Calculated properties

rev-vdW-DF2 gives a gold-on-copper substitution (Au_Cu) in CuC₄NH₃I in No. 2 (1 in 4) a substitution energy of 0.77 eV. PBEsol gives a bismuth-on-indium substitution (Bi_In) in L12 Ag₃In (1 in 8) (remark: doubtful) a substitution energy of 0.65 eV.